Computed values

Q: What does optB86b-vdW give for Zr3SiO8 (I-42m)?
A: The calculated largest energy gap near the Fermi level is 4.026 eV and the calculated ε(lowest unoccupied) − ε(highest occupied) is 4.026 eV.

Q: What does HSE06 hybrid DFT give for K2SnSe3 (P-1)?
A: The calculated largest energy gap near the Fermi level is 2.673 eV and the calculated ε(lowest unoccupied) − ε(highest occupied) is 2.673 eV.

Q: What does HISS give for a P-on-N substitution (PN) (2-fold site) in AgC2N2H4S (P-1) (1-in-12 replacement)?
A: The calculated largest energy gap near the Fermi level is 3.743 eV and the calculated ε(lowest unoccupied) − ε(highest occupied) is 3.743 eV.

Q: What does HSE06 hybrid DFT give for Zr substituting for Sc (site 2 of 3) in Y2Sc3AlN6 (C2) (1 in 12)?
A: The calculated largest energy gap near the Fermi level is 1.264 eV and the calculated ε(lowest unoccupied) − ε(highest occupied) is 0.000 eV.

Task: estimate the HSE06 hybrid DFT result for a neutral K vacancy in KTlSe2 (I4/mcm) (32-atom cell).
Answer: calculated largest energy gap near the Fermi level 1.896 eV and calculated ε(lowest unoccupied) − ε(highest occupied) 0.000 eV

Q: What does HSE06+D3(BJ) give for a Na-on-As substitution (NaAs) in rhombohedral As2Te3 (1-in-14 replacement)?
A: The calculated largest energy gap near the Fermi level is 0.467 eV and the calculated ε(lowest unoccupied) − ε(highest occupied) is 0.000 eV.
As measured, undoped As2Te3 (C2/m) has a band gap of 1.0 eV (298 K).

Task: estimate the DD-r2SCANH result for YSc3In3N7 (Cm).
Answer: calculated largest energy gap near the Fermi level 2.613 eV and calculated ε(lowest unoccupied) − ε(highest occupied) 2.613 eV

Task: estimate the DFT (PBEsol) result for neutral Se on the S site (SeS) (site 3 of 3) in Mg2Cd6S3Se5 (Cm) (supercell of 32 atoms).
Answer: calculated largest energy gap near the Fermi level 0.917 eV and calculated ε(lowest unoccupied) − ε(highest occupied) 0.917 eV